trigonal Mg₂SeBr₂ (space group P3̄m1) / r²SCAN+D3(BJ) / electron band mass: 0.42 m₀
trigonal ScKSSe (space group P3m1) / mBEEF (remark: doubtful) / electron band mass: 1.26 m₀
trigonal NaRbTeCl₆ (space group P312) / HSE / electron band mass: 1.65 m₀
orthorhombic AlAsO₄ (space group Cmmm) / DFT-LDA / electron band mass: 0.30 m₀
orthorhombic Li₃H₂F (space group Immm) / r²SCAN / electron band mass: 0.68 m₀
trigonal Sn₃Hf₂S₁₀ (space group P3̄m1) / optB86b-vdW / electron band mass: 0.53 m₀
rhombohedral Al₇NAs₆ (space group R3) / r²SCAN / electron band mass: 0.31 m₀
MgBe3H4F4 (space group C2) / r²SCAN / electron band mass: 0.84 m₀